{"formula": "gaseous Cu(nacnac)(N2)", "case": "name: (N,N'-dimethyl-2,4-pentanediiminato)(dinitrogen)copper", "xc": "binary-encounter-Bethe (BEB) theory on G0W0 levels//ωB97X-D3(BJ)", "remark": "not checked against measurements", "maximum total electron-impact ionization cross section [Å²]": 30.9, "electron energy E_max at peak ionization cross section [eV]": 82}
{"formula": "gaseous ZnMeEt", "case": "name: ethyl(methyl)zinc", "xc": "binary-encounter-Bethe (BEB) theory on G0W0 levels//ωB97X-D3(BJ)", "remark": "this method missed its lab check", "maximum total electron-impact ionization cross section [Å²]": 12.6}
{"formula": "gaseous P(NH2)(NHtBu)2", "case": "name: aminobis(tert-butylamino)phosphine", "xc": "binary-encounter-Bethe (BEB) theory on G0W0 levels//ωB97X-D3(BJ)", "remark": "this method missed its lab check", "maximum total electron-impact ionization cross section [Å²]": 35.6}
{"formula": "gaseous MoF5(NHMe)", "case": "name: pentafluoro(methylamido)molybdenum", "xc": "binary-encounter-Bethe (BEB) theory on G0W0 levels//ωB97X-D3(BJ)", "remark": "not checked against measurements", "maximum total electron-impact ionization cross section [Å²]": 15.2, "electron energy E_max at peak ionization cross section [eV]": 104}
{"formula": "gaseous SiMe3(tBu)", "case": "name: (tert-butyl)trimethylsilane", "xc": "binary-encounter-Bethe (BEB) theory on Hartree-Fock orbitals with an ωB97M-V threshold", "remark": "this method missed its lab check", "maximum total electron-impact ionization cross section [Å²]": 22.6}
{"formula": "gaseous StBu", "case": "name: tert-butanethiyl radical", "xc": "binary-encounter-Bethe (BEB) theory on G0W0 levels//ωB97X-D3(BJ)", "remark": "this method missed its lab check", "maximum total electron-impact ionization cross section [Å²]": 15.6}
{"formula": "gaseous Mo(CO)3(NH3)", "case": "name: amminetricarbonylmolybdenum", "xc": "binary-encounter-Bethe (BEB) theory on G0W0 levels//ωB97X-D3(BJ)", "remark": "not checked against measurements", "maximum total electron-impact ionization cross section [Å²]": 20.2, "electron energy E_max at peak ionization cross section [eV]": 78}
{"formula": "gaseous Y(NH2)(OiPr)2", "case": "name: amidodiisopropoxoyttrium", "xc": "binary-encounter-Bethe (BEB) theory on Hartree-Fock orbitals with an ωB97M-V threshold", "remark": "not checked against measurements", "maximum total electron-impact ionization cross section [Å²]": 25.6, "electron energy E_max at peak ionization cross section [eV]": 80}
{"formula": "gaseous InH(OMe)2", "case": "name: hydridodimethoxoindium", "xc": "binary-encounter-Bethe (BEB) theory on Hartree-Fock orbitals with an ωB97M-V threshold", "remark": "this method missed its lab check", "maximum total electron-impact ionization cross section [Å²]": 13.3}
{"formula": "gaseous GaCl2(AsH3)", "case": "name: (arsine)dichlorogallium", "xc": "binary-encounter-Bethe (BEB) theory on Hartree-Fock orbitals with an ωB97M-V threshold", "remark": "this method missed its lab check", "maximum total electron-impact ionization cross section [Å²]": 14.1}
{"formula": "gaseous Si(OEt)2", "case": "name: diethoxosilicon", "xc": "binary-encounter-Bethe (BEB) theory on Hartree-Fock orbitals with an ωB97M-V threshold", "remark": "this method missed its lab check", "maximum total electron-impact ionization cross section [Å²]": 16.2}
{"formula": "gaseous Ga(EtCp)", "case": "name: (ethylcyclopentadienyl)gallium", "xc": "binary-encounter-Bethe (BEB) theory on G0W0 levels//ωB97X-D3(BJ)", "remark": "this method missed its lab check", "maximum total electron-impact ionization cross section [Å²]": 21.4}
{"formula": "gaseous Ir(CNMe)", "case": "name: (methyl isocyanide)iridium", "xc": "binary-encounter-Bethe (BEB) theory on G0W0 levels//ωB97X-D3(BJ)", "remark": "not checked against measurements", "maximum total electron-impact ionization cross section [Å²]": 16.1, "electron energy E_max at peak ionization cross section [eV]": 66}
{"formula": "gaseous OsI2", "case": "name: osmium diiodide", "xc": "binary-encounter-Bethe (BEB) theory on G0W0 levels//ωB97X-D3(BJ)", "remark": "not checked against measurements", "maximum total electron-impact ionization cross section [Å²]": 17.1, "electron energy E_max at peak ionization cross section [eV]": 56}
{"formula": "gaseous Sb(SiMe3)3", "case": "name: tris(trimethylsilyl)antimony", "xc": "binary-encounter-Bethe (BEB) theory on Hartree-Fock orbitals with an ωB97M-V threshold", "remark": "this method missed its lab check", "maximum total electron-impact ionization cross section [Å²]": 40.9}
{"formula": "gaseous Se(SiH3)", "case": "name: (silyl)selenium", "xc": "binary-encounter-Bethe (BEB) theory on G0W0 levels//ωB97X-D3(BJ)", "remark": "this method missed its lab check", "maximum total electron-impact ionization cross section [Å²]": 9.21}
{"formula": "gaseous Pt(CO)3(PH3)", "case": "name: tricarbonyl(phosphine)platinum", "xc": "binary-encounter-Bethe (BEB) theory on G0W0 levels//ωB97X-D3(BJ)", "remark": "not checked against measurements", "maximum total electron-impact ionization cross section [Å²]": 20.7, "electron energy E_max at peak ionization cross section [eV]": 78}
{"formula": "gaseous c-C3H6", "case": "name: cyclopropane", "xc": "binary-encounter-Bethe (BEB) theory on G0W0 levels//ωB97X-D3(BJ)", "remark": "this method missed its lab check", "maximum total electron-impact ionization cross section [Å²]": 8.35}
{"formula": "gaseous TeI", "case": "name: tellurium monoiodide", "xc": "binary-encounter-Bethe (BEB) theory on G0W0 levels//ωB97X-D3(BJ)", "remark": "this method missed its lab check", "maximum total electron-impact ionization cross section [Å²]": 11.5}
{"formula": "gaseous P(NEt2)2(OH)", "case": "name: bis(diethylamino)(hydroxy)phosphine", "xc": "binary-encounter-Bethe (BEB) theory on G0W0 levels//ωB97X-D3(BJ)", "remark": "this method missed its lab check", "maximum total electron-impact ionization cross section [Å²]": 34.7}
{"formula": "gaseous Y(iPr)Cl2", "case": "name: dichloro(isopropyl)yttrium", "xc": "binary-encounter-Bethe (BEB) theory on G0W0 levels//ωB97X-D3(BJ)", "remark": "not checked against measurements", "maximum total electron-impact ionization cross section [Å²]": 20.7, "electron energy E_max at peak ionization cross section [eV]": 68}
{"formula": "gaseous GaMe(O2CH)", "case": "name: (formato)(methyl)gallium", "xc": "binary-encounter-Bethe (BEB) theory on Hartree-Fock orbitals with an ωB97M-V threshold", "remark": "this method missed its lab check", "maximum total electron-impact ionization cross section [Å²]": 10.1}
{"formula": "gaseous Sb(SiH3)3", "case": "name: tris(silyl)antimony", "xc": "binary-encounter-Bethe (BEB) theory on Hartree-Fock orbitals with an ωB97M-V threshold", "remark": "this method missed its lab check", "maximum total electron-impact ionization cross section [Å²]": 18.1}
{"formula": "gaseous SnCl3I", "case": "name: trichloroiodotin", "xc": "binary-encounter-Bethe (BEB) theory on G0W0 levels//ωB97X-D3(BJ)", "remark": "this method missed its lab check", "maximum total electron-impact ionization cross section [Å²]": 18.5}